DFT (r2SCAN) predicts that monoclinic BiTa5 (space group P2/m) has a mean atomic volume of 18.9 Å³/atom.
hybrid DFT (HSE06) gives orthorhombic Ca2Cs4Cl4IBr3 (space group Amm2) a mean atomic volume of 39.5 Å³/atom.
hybrid DFT (HSE06) gives tetragonal OsRb2O4 (space group I-42m) a mean atomic volume of 25.9 Å³/atom.
DFT (r2SCAN) predicts that tetragonal Al2W2Mo3Ta (space group I4mm) has a mean atomic volume of 15.8 Å³/atom.
DFT (PBEsol) gives orthorhombic Bi2GaZr5Hf (space group Amm2) a mean atomic volume of 22.0 Å³/atom.
DFT (r2SCAN) gives Bi7SbP6Se2 (space group Cm) a mean atomic volume of 26.7 Å³/atom.
PET-OMAD-S (machine-learned potential) gives monoclinic AlCdCuS3 (space group Cm) a mean atomic volume of 20.0 Å³/atom.
DFT (PBEsol) gives monoclinic Ta2ScLuO8 (space group P2) a mean atomic volume of 12.0 Å³/atom.